{"formula": "Si(100)-(2×1), with one H on each dimer atom", "case": "one impact of a neutral 25 eV Kr atom, incident along the normal, on a line that passes 1.92 Å from Si 1.2 Å below the top and 0.14 Å from Si 2.5 Å below the top, slab at 0 K, depths below the host's highest atom, negative above it", "xc": "r2SCAN molecular dynamics", "remark": "the slab is thin for this impact; one trajectory, not a mean", "projectile depth in the 1.3 fs snapshot [Å]": -2.95, "projectile depth in the 9.8 fs snapshot [Å]": -2.30, "projectile depth in the 18.4 fs snapshot [Å]": -1.65, "projectile depth in the 27.1 fs snapshot [Å]": -1.00, "projectile depth in the 35.9 fs snapshot [Å]": -0.35, "projectile depth in the 45.4 fs snapshot [Å]": 0.29}